Calculated properties

Task: estimate the r2SCAN with HSE06's shift result for amorphous Si0.61P0.21Na0.12Ba0.06Ox (remark: a learned potential made the glass).
Answer: calculated Tauc gap 6.89 eV and refractive index at 633 nm 1.499

Q: What does r2SCAN with HSE06's shift give for amorphous Al0.67Zr0.33Ox (remark: a learned potential made the glass)?
A: The calculated Tauc gap is 5.44 eV and the refractive index at 633 nm is 1.891.